In3Pd4Zn [P4/mmm], (110) facet / r2SCAN meta-GGA (remark: on (110), with the saddle 0.04 eV below the gas) / dissociative adsorption barrier of gas-phase H2S (r2SCAN) 0.00 eV
SbTe2Se6 [P-1] / r²SCAN+rVV10 / average surface energy of the equilibrium crystal shape 0.208 J/m^2 / percentage area of the main crystallographic form in the equilibrium habit 30 % / degree of flatness of the equilibrium particle shape 1.18 / elongation ratio of the Wulff shape 1.91 / ECS sphericity 0.83 / ΔEf (5 nm particle) 0.037 eV/atom
BeMgSe2 [I-42d] / HSE06 hybrid DFT / calculated direct gap Eg^dir 3.65 eV / calculated band gap including spin-orbit coupling 3.52 eV
Cd3Li3Sn [R-3m], (0001) facet, slab: large / RPBE (remark: relaxed again to a volume 8% larger than its try's) / Ead of O using RPBE -0.34 eV / ΔE_ads(OH) at the RPBE level -1.34 eV / RPBE adsorption energy difference ΔE_O − ΔE_OH 1.00 eV